DFT-r2SCAN predicts that Ti2NbPtN (P4/mmm, tetragonal) has an imaginary part of the dielectric constant due to interband transitions at 0.5 eV of 40, an imaginary part of the dielectric constant due to interband transitions at 0.75 eV of 48, an imaginary part of the dielectric constant due to interband transitions at 1 eV of 38, an imaginary part of the dielectric constant due to interband transitions at 1.25 eV of 31, an imaginary part of the dielectric constant due to interband transitions at 1.5 eV of 28 and an imaginary part of the dielectric constant due to interband transitions at 2 eV of 23.
DFT-r2SCAN gives SrAu2GaSn (I-4m2) an imaginary part of the dielectric constant due to interband transitions at 3 eV of 8.0 and an imaginary part of the dielectric constant due to interband transitions at 5 eV of 5.5.
DFT-r2SCAN gives LaCoSi2 (R-3m) an imaginary part of the dielectric constant due to interband transitions at 3 eV of 9.7 and an imaginary part of the dielectric constant due to interband transitions at 5 eV of 9.9.
DFT-r2SCAN gives ZrTiSbP (P-6m2, hexagonal) an imaginary part of the dielectric constant due to interband transitions at 0.5 eV of 57, an imaginary part of the dielectric constant due to interband transitions at 0.75 eV of 42, an imaginary part of the dielectric constant due to interband transitions at 1 eV of 34, an imaginary part of the dielectric constant due to interband transitions at 1.25 eV of 26, an imaginary part of the dielectric constant due to interband transitions at 1.5 eV of 21 and an imaginary part of the dielectric constant due to interband transitions at 2 eV of 17.
DFT-r2SCAN gives Pd5In (C2/m, monoclinic) an imaginary part of the dielectric constant due to interband transitions at 3 eV of 10 and an imaginary part of the dielectric constant due to interband transitions at 5 eV of 5.6.
DFT-r2SCAN predicts that AgZn6Al3 (P-3m1, trigonal) has an imaginary part of the dielectric constant due to interband transitions at 0.5 eV of 98, an imaginary part of the dielectric constant due to interband transitions at 0.75 eV of 92, an imaginary part of the dielectric constant due to interband transitions at 1 eV of 77, an imaginary part of the dielectric constant due to interband transitions at 1.25 eV of 62, an imaginary part of the dielectric constant due to interband transitions at 1.5 eV of 51 and an imaginary part of the dielectric constant due to interband transitions at 2 eV of 24.
DFT-r2SCAN predicts that YZrFe4 (F-43m) has an imaginary part of the dielectric constant due to interband transitions at 3 eV of 16 and an imaginary part of the dielectric constant due to interband transitions at 5 eV of 7.3.
r²SCAN+rVV10 gives Ca3LaSe4 (Cmmm, orthorhombic) an imaginary part of the dielectric constant due to interband transitions at 3 eV of 0.31 and an imaginary part of the dielectric constant due to interband transitions at 5 eV of 7.4.
DFT-r2SCAN predicts that Zr3Pd3Zn2 (P6_3/mcm, hexagonal) has an imaginary part of the dielectric constant due to interband transitions at 0.5 eV of 62, an imaginary part of the dielectric constant due to interband transitions at 0.75 eV of 45, an imaginary part of the dielectric constant due to interband transitions at 1 eV of 44, an imaginary part of the dielectric constant due to interband transitions at 1.25 eV of 33, an imaginary part of the dielectric constant due to interband transitions at 1.5 eV of 25 and an imaginary part of the dielectric constant due to interband transitions at 2 eV of 24.
DFT-r2SCAN predicts that LaPd4Ag2 (I4/mmm, tetragonal) has an imaginary part of the dielectric constant due to interband transitions at 3 eV of 15 and an imaginary part of the dielectric constant due to interband transitions at 5 eV of 6.6.
DFT-r2SCAN predicts that TiNbMnFe (P4mm, tetragonal) has an imaginary part of the dielectric constant due to interband transitions at 0.5 eV of 48, an imaginary part of the dielectric constant due to interband transitions at 0.75 eV of 43, an imaginary part of the dielectric constant due to interband transitions at 1 eV of 38, an imaginary part of the dielectric constant due to interband transitions at 1.25 eV of 35, an imaginary part of the dielectric constant due to interband transitions at 1.5 eV of 33 and an imaginary part of the dielectric constant due to interband transitions at 2 eV of 38.
DFT-r2SCAN gives Mg2RhHg2 (I4/mmm, tetragonal) an imaginary part of the dielectric constant due to interband transitions at 3 eV of 11 and an imaginary part of the dielectric constant due to interband transitions at 5 eV of 3.8.
DFT-r2SCAN gives La5YS6 (C2/m, monoclinic) an imaginary part of the dielectric constant due to interband transitions at 0.5 eV of 14, an imaginary part of the dielectric constant due to interband transitions at 0.75 eV of 6.1, an imaginary part of the dielectric constant due to interband transitions at 1 eV of 3.3, an imaginary part of the dielectric constant due to interband transitions at 1.25 eV of 2.2, an imaginary part of the dielectric constant due to interband transitions at 1.5 eV of 1.9 and an imaginary part of the dielectric constant due to interband transitions at 2 eV of 1.7.
DFT-r2SCAN gives RhPd2Zn3 (P4/mmm) an imaginary part of the dielectric constant due to interband transitions at 0.5 eV of 23, an imaginary part of the dielectric constant due to interband transitions at 0.75 eV of 23, an imaginary part of the dielectric constant due to interband transitions at 1 eV of 27, an imaginary part of the dielectric constant due to interband transitions at 1.25 eV of 26, an imaginary part of the dielectric constant due to interband transitions at 1.5 eV of 23 and an imaginary part of the dielectric constant due to interband transitions at 2 eV of 16.
DFT-r2SCAN gives HfZr3C4 (Pm-3m, cubic) an imaginary part of the dielectric constant due to interband transitions at 3 eV of 10 and an imaginary part of the dielectric constant due to interband transitions at 5 eV of 9.5.
DFT-r2SCAN gives Y3ScAu4 (P4/mmm, tetragonal) an imaginary part of the dielectric constant due to interband transitions at 0.5 eV of 66, an imaginary part of the dielectric constant due to interband transitions at 0.75 eV of 49, an imaginary part of the dielectric constant due to interband transitions at 1 eV of 24, an imaginary part of the dielectric constant due to interband transitions at 1.25 eV of 9.8, an imaginary part of the dielectric constant due to interband transitions at 1.5 eV of 6.5 and an imaginary part of the dielectric constant due to interband transitions at 2 eV of 5.8.
DFT-r2SCAN gives Zr3Ag2Ga4 (C2/m, monoclinic) an imaginary part of the dielectric constant due to interband transitions at 0.5 eV of 36, an imaginary part of the dielectric constant due to interband transitions at 0.75 eV of 28, an imaginary part of the dielectric constant due to interband transitions at 1 eV of 26, an imaginary part of the dielectric constant due to interband transitions at 1.25 eV of 25, an imaginary part of the dielectric constant due to interband transitions at 1.5 eV of 23 and an imaginary part of the dielectric constant due to interband transitions at 2 eV of 18.
DFT-r2SCAN gives SrPdCuGa2 (P4/nmm) an imaginary part of the dielectric constant due to interband transitions at 3 eV of 5.3 and an imaginary part of the dielectric constant due to interband transitions at 5 eV of 6.2.
DFT-r2SCAN gives RhPtZnAl (F-43m, cubic) an imaginary part of the dielectric constant due to interband transitions at 3 eV of 8.9 and an imaginary part of the dielectric constant due to interband transitions at 5 eV of 5.6.
DFT-r2SCAN predicts that V7Si (I4/mmm, tetragonal) has an imaginary part of the dielectric constant due to interband transitions at 3 eV of 24 and an imaginary part of the dielectric constant due to interband transitions at 5 eV of 8.4.
r²SCAN+rVV10 gives YBiTe (P4/nmm, tetragonal) an imaginary part of the dielectric constant due to interband transitions at 0.5 eV of 12, an imaginary part of the dielectric constant due to interband transitions at 0.75 eV of 15, an imaginary part of the dielectric constant due to interband transitions at 1 eV of 14, an imaginary part of the dielectric constant due to interband transitions at 1.25 eV of 7.6, an imaginary part of the dielectric constant due to interband transitions at 1.5 eV of 5.8 and an imaginary part of the dielectric constant due to interband transitions at 2 eV of 5.5.
r²SCAN+rVV10 gives SrCa3Pd2 (C2/m, monoclinic) an imaginary part of the dielectric constant due to interband transitions at 0.5 eV of 71, an imaginary part of the dielectric constant due to interband transitions at 0.75 eV of 55, an imaginary part of the dielectric constant due to interband transitions at 1 eV of 27, an imaginary part of the dielectric constant due to interband transitions at 1.25 eV of 18, an imaginary part of the dielectric constant due to interband transitions at 1.5 eV of 12 and an imaginary part of the dielectric constant due to interband transitions at 2 eV of 7.2.
DFT-r2SCAN predicts that SrMg4Zn (Pmma) has an imaginary part of the dielectric constant due to interband transitions at 0.5 eV of 52, an imaginary part of the dielectric constant due to interband transitions at 0.75 eV of 36, an imaginary part of the dielectric constant due to interband transitions at 1 eV of 39, an imaginary part of the dielectric constant due to interband transitions at 1.25 eV of 42, an imaginary part of the dielectric constant due to interband transitions at 1.5 eV of 38 and an imaginary part of the dielectric constant due to interband transitions at 2 eV of 20.
r²SCAN+rVV10 gives Ca3Pd2Bi3 (Cmcm, orthorhombic) an imaginary part of the dielectric constant due to interband transitions at 0.5 eV of 25, an imaginary part of the dielectric constant due to interband transitions at 0.75 eV of 18, an imaginary part of the dielectric constant due to interband transitions at 1 eV of 16, an imaginary part of the dielectric constant due to interband transitions at 1.25 eV of 14, an imaginary part of the dielectric constant due to interband transitions at 1.5 eV of 16 and an imaginary part of the dielectric constant due to interband transitions at 2 eV of 14.
DFT-r2SCAN predicts that YRh5As2 (Immm, orthorhombic) has an imaginary part of the dielectric constant due to interband transitions at 3 eV of 13 and an imaginary part of the dielectric constant due to interband transitions at 5 eV of 7.8.
DFT-r2SCAN predicts that Sc2TiAuN (P4/mmm, tetragonal) has an imaginary part of the dielectric constant due to interband transitions at 0.5 eV of 34, an imaginary part of the dielectric constant due to interband transitions at 0.75 eV of 23, an imaginary part of the dielectric constant due to interband transitions at 1 eV of 27, an imaginary part of the dielectric constant due to interband transitions at 1.25 eV of 15, an imaginary part of the dielectric constant due to interband transitions at 1.5 eV of 15 and an imaginary part of the dielectric constant due to interband transitions at 2 eV of 22.
DFT-r2SCAN gives Ca4IrSn (C2/c, monoclinic) an imaginary part of the dielectric constant due to interband transitions at 3 eV of 8.4 and an imaginary part of the dielectric constant due to interband transitions at 5 eV of 5.3.
DFT-r2SCAN predicts that Ti9GaAl2 (P4/mmm) has an imaginary part of the dielectric constant due to interband transitions at 3 eV of 15 and an imaginary part of the dielectric constant due to interband transitions at 5 eV of 8.3.
DFT-r2SCAN gives La2Pd4Al3 (Cmce, orthorhombic) an imaginary part of the dielectric constant due to interband transitions at 3 eV of 11 and an imaginary part of the dielectric constant due to interband transitions at 5 eV of 8.1.
DFT-r2SCAN gives ScNiPdGa (F-43m) an imaginary part of the dielectric constant due to interband transitions at 0.5 eV of 32, an imaginary part of the dielectric constant due to interband transitions at 0.75 eV of 22, an imaginary part of the dielectric constant due to interband transitions at 1 eV of 22, an imaginary part of the dielectric constant due to interband transitions at 1.25 eV of 31, an imaginary part of the dielectric constant due to interband transitions at 1.5 eV of 16 and an imaginary part of the dielectric constant due to interband transitions at 2 eV of 10.
DFT-r2SCAN predicts that Ni3CuGa2 (P4/mmm) has an imaginary part of the dielectric constant due to interband transitions at 3 eV of 6.9 and an imaginary part of the dielectric constant due to interband transitions at 5 eV of 11.
DFT-r2SCAN gives Mg4Ni3Cu (P4/mmm, tetragonal) an imaginary part of the dielectric constant due to interband transitions at 0.5 eV of 105, an imaginary part of the dielectric constant due to interband transitions at 0.75 eV of 33, an imaginary part of the dielectric constant due to interband transitions at 1 eV of 21, an imaginary part of the dielectric constant due to interband transitions at 1.25 eV of 15, an imaginary part of the dielectric constant due to interband transitions at 1.5 eV of 13 and an imaginary part of the dielectric constant due to interband transitions at 2 eV of 12.